At the r2SCAN+rVV10 level, a C atom (bonded to 3 H and N; one of 4 alike) of intact adsorbed Hf(NEtMe)4 on bare TiN (100) substrate (adsorbate coverage of 0.56 per nm²) shows a length of the shortest carbon–hydrogen bond of 1.09 Å, a distance from C to its farthest bonded H neighbor of 1.10 Å, a carbon–nitrogen bond length of 1.47 Å and a perpendicular height above the outermost heavy atom of the adsorbate-free substrate of 2.9 Å.
At the r2SCAN+rVV10 level, a C atom (bonded to 3 H and N, and to Hf of the surface) of intact adsorbed ZrCp(NMe2)3 on clean monoclinic HfO₂(1̄11) surface (adsorbate coverage of 0.76 per nm²) shows a length of the shortest carbon–hydrogen bond of 1.09 Å, a distance from C to its farthest bonded H neighbor of 1.11 Å, a carbon–nitrogen bond length of 1.46 Å, a C–Hf(surf) bond length of 2.81 Å and a perpendicular height above the outermost heavy atom of the adsorbate-free substrate of 1.1 Å.